Calculated properties

formula	space group	theory	E_vac − E_VBM [eV]
rhombohedral InCu4B6Se6(10-11) surface	R-3	r²SCAN	5.12
chalcopyrite CuBSe2(110) surface	I-42d	r²SCAN	5.28